Simulation summary

1. tetragonal barium titanate, -1.2% equibiaxial strain in (110): rigid-ion Morse (force field) (remark: doubtful) energy relative to the unstrained structure 4.090 meV atom⁻¹, average in-plane stress (σxx + σyy)/2 (tensile > 0) -4.344 GPa
2. B2 MgLa [Pm-3m], -3% biaxial strain in the (001) plane, other dimensions held: r2SCAN+D3(BJ)-ATM (remark: doubtful) energy relative to the unstrained structure 13.79 meV atom⁻¹
3. W7Nb [P-4m2, No. 115], +1.6% strain along [100], no Poisson relaxation: PET-OMat-S (machine-learned potential) energy relative to the unstrained structure 6.628 meV atom⁻¹, longitudinal stress in uniaxial tension (+) or compression (−) 7.591 GPa
4. SnTiS2Se2 [P3m1, No. 156], -1% equibiaxial strain in (0001): rVV10 energy relative to the unstrained structure 1.991 meV atom⁻¹, average in-plane stress (σxx + σyy)/2 (tensile > 0) -1.342 GPa
5. ordered Hf0.2Zr0.8N [I4/m, No. 87], +2.4% equibiaxial strain in (100): MACE-MPA-0 (machine-learned potential) energy relative to the unstrained structure 20.19 meV atom⁻¹, average in-plane stress (σxx + σyy)/2 (tensile > 0) 10.64 GPa
6. PbSnSTe [Pmmn], +2.4% uniaxial strain along [001]: DFT (PBE) energy relative to the unstrained structure 2.389 meV atom⁻¹, longitudinal stress in uniaxial tension (+) or compression (−) 1.014 GPa
7. ordered Ge0.375Si0.625 [Amm2, No. 38], +2% equibiaxial strain in (100): DFT (PBE) energy relative to the unstrained structure 9.492 meV atom⁻¹, average in-plane stress (σxx + σyy)/2 (tensile > 0) 3.417 GPa
8. scandium aluminate [C2/m, No. 12], -2% axial strain in the [010] direction: DFT (PBE) energy relative to the unstrained structure 4.266 meV atom⁻¹, longitudinal stress in uniaxial tension (+) or compression (−) -6.213 GPa
9. WMoS2Te2 [P-6m2, No. 187], +1.5% equibiaxial strain in (0001): PET-OMat-S+D3(BJ) (machine-learned potential) energy relative to the unstrained structure 5.934 meV atom⁻¹, average in-plane stress (σxx + σyy)/2 (tensile > 0) 3.013 GPa
10. stannite Cu2HgSnSe4, under +1.5% shear between [001] and [110]: DFT (PBE) energy relative to the unstrained structure 0.519 meV atom⁻¹, shearing stress (τ) 0.426 GPa
11. ZrTiO4 [P21/m], +1.5% biaxial strain in the (100) plane, other dimensions held: SevenNet-l3i5 (machine-learned potential) energy relative to the unstrained structure 4.983 meV atom⁻¹, average in-plane stress (σxx + σyy)/2 (tensile > 0) 4.521 GPa
12. LiSbS2 [C2/c, No. 15], +1.6% strain along [010], no Poisson relaxation: DFT-LDA (remark: doubtful) energy relative to the unstrained structure 1.513 meV atom⁻¹, longitudinal stress in uniaxial tension (+) or compression (−) 1.367 GPa
13. rhombohedral perovskite lanthanum aluminate, +1% equibiaxial strain in (11-20): CHGNet 0.3.0+D3(BJ) (machine-learned potential) energy relative to the unstrained structure 2.163 meV atom⁻¹, average in-plane stress (σxx + σyy)/2 (tensile > 0) 3.230 GPa
14. MgCu2TiO4 [C2/m, No. 12], +3% equibiaxial strain in (100): PET-MAD-S 1.6 (machine-learned potential) energy relative to the unstrained structure 13.82 meV atom⁻¹, average in-plane stress (σxx + σyy)/2 (tensile > 0) 6.216 GPa
15. TiSnSe4, free-standing 2D crystal, strained +3.2% along both in-plane axes: DFT (PBEsol) energy relative to the unstrained structure 16.80 meV atom⁻¹, mean in-plane stress (σxx + σyy)/2 (negative in compression) 2.149 N/m
16. Zr3Cl4F2, free-standing 2D crystal, in-plane uniaxial ε = +1.5%, ⊥ shortest lattice translation, other dimensions kept constant: SevenNet-l3i5 (machine-learned potential) energy relative to the unstrained structure 1.623 meV atom⁻¹, 2D uniaxial stress σ (positive in tension) 1.125 N/m